DFT results

MoCo5 (No. 65) was studied in LDA (remark: doubtful: it includes the strain energy of another functional's geometry), where its formation energy from the elements equals 0.03 eV atom⁻¹.

Within PET-OMat-S (machine-learned potential), ordered Zn0.5Cd0.5Te (No. 115) (+3% strain applied along the [110] axis) is found to have an energy difference ΔE with respect to the unstrained lattice of 2.837 meV atom⁻¹ and a tension-positive uniaxial stress of 0.945 GPa.

Within r2SCAN, Rh8Au (No. 139) ((001)-plane biaxial strain: -1%) (remark: doubtful) is found to have an energy difference ΔE with respect to the unstrained lattice of 3.665 meV atom⁻¹.

Within r2SCAN, PdS2 (Pnnm) is found to have an a of 4.819 Å, a unit-cell parameter b of 5.760 Å, a c of 3.839 Å, a mass density of 5.316 g cm⁻³, an average nearest-neighbour interatomic distance of 2.161 Å and a minimum first-shell coordination distance d_min of S of 2.023 Å. In the lab, PdS2 (Pbca) shows a density of 4.75 g/cm³.